First-principles data

diamond cubic Si (Fd-3m), Ge on Si's site next to S on Si's site, charge 0, atom: S with 3 Si at 2.36 to 2.39 Å and 1 Ge at 2.77 Å, part of the defect | r2SCAN ΔSCF (remark: such values missed their lab check, which had only other elements; one k-point can split like atoms by about 0.3 eV) | S 2p initial-state CLS vs. S_Si (q = 0): -0.14 eV